First-principles data

Calculations on Si substituting for Ni at the coincidence interface of NiAl(110) with Si-terminated 3C-SiC(111) (most stable site, solute coverage 1 atom per 1.16 nm², 10:14 coincidence cell, 10.9° rotation, SiC strained 1.4% and -0.6%) with r²SCAN (remark: an idealized interface, with no sites tried inside the SiC) yield a nearest Si neighbour distance from the Si solute of 2.38 Å, a r_min(Si–Al) measured from the solute of 2.57 Å, a r_min(Si–Ni) measured from the solute of 2.70 Å, a r_min(Si–C) measured from the solute of 3.26 Å, a q_Bader of the Si solute of -1.43 e and a magnetic moment of the Si solute (Hirshfeld) of 0.00 Bohr magnetons.